Pd3Sn4 in C2/m, (0 1 0) face, terminated by Pd3Sn4 over Pd3Sn4 by r²SCAN -> isotropic part of the surface stress tensor (positive for tension) 1.3 N/m
Ba4InO in Cmcm, (0 1 0) face, terminated by half a layer of Ba over Ba by r2SCAN+rVV10 -> isotropic part of the surface stress tensor (positive for tension) 0.5 N/m
CuSi64 in R-3m, (10-11) face, terminated by 8 Si over 8 Si, 8 Si, 8 Si and Cu by r²SCAN -> isotropic part of the surface stress tensor (positive for tension) 0.7 N/m
Nb(S2)(P2S6) in Cmce, (1 1 1) face, terminated by S over 2 S by r2SCAN+rVV10 -> isotropic part of the surface stress tensor (positive for tension) 0.0 N/m
Ti5Ge4 in Pnma, (0 0 1) face, terminated by 2 Ti over 2 Ti and Ge by r²SCAN -> isotropic part of the surface stress tensor (positive for tension) 0.6 N/m
SnGe in F-43m, (110) surface, ending in SnGe over SnGe by r²SCAN -> isotropic part of the surface stress tensor (positive for tension) 0.5 N/m
Eu2SiN3 in Cmce, (010) surface, ending in Eu over N by r²SCAN -> isotropic part of the surface stress tensor (positive for tension) 2.3 N/m
Ti2S3 (titanium(III) sulfide) in C2/m, (0 1 0) face, terminated by TiS2 over Ti2S2 by r²SCAN -> isotropic part of the surface stress tensor (positive for tension) 0.0 N/m